Calculated properties

Calculations on melt-quenched amorphous Si14S44Se42 with r2SCAN+rVV10 (remark: a learned potential made the glass) yield a density of 2.904 g/cm³, a Young's modulus of 10.6 GPa, a mean coordination of 2.28, a mean bond length of 2.210 Å and a formation energy of -0.181 eV/atom.
Calculations on melt-quenched amorphous Sn11Ge6Sb6Te77 with r2SCAN+rVV10 (remark: a learned potential made the glass) yield a density of 5.800 g/cm³, a Young's modulus of 23.5 GPa, a mean coordination of 2.68, a mean bond length of 2.876 Å and a formation energy of 0.0189 eV/atom.